Computed values

r2SCAN+rVV10//rev-vdW-DF2 gives the elementary step CH3C(CH3)NH* + * → CH3C(CH3)N* + H* on Mo(321) (remark: the same calculation in rev-vdW-DF2 missed its lab check) an Ea from the adsorbed reactant of 0.88 eV and a transition-state energy relative to the gas-phase reactant of -1.72 eV.
rev-vdW-DF2 gives the reaction AlH2(Me-amd)* → AlH(Me-amd)* + H* on Ru(0001) (Me-amd: N,N'-dimethylacetamidinate) (remark: this method missed its lab check) an Ea from the adsorbed reactant of 0.03 eV and a transition-state energy relative to the gas-phase reactant of -3.57 eV.
rev-vdW-DF2 gives CCHCHCHCCHCHC* → CCHCHCHC* + CHCHC* on Rh(111) (remark: this method missed its lab check) an Ea from the adsorbed reactant of 1.32 eV.
rev-vdW-DF2 gives the reaction cyclo[C(CH3)N(CH3)SiHN(CH3)]* → SiHN(C(CH3)(NCH3))(CH3)* on Ir(111) (remark: this method missed its lab check) an Ea from the adsorbed reactant of 0.82 eV.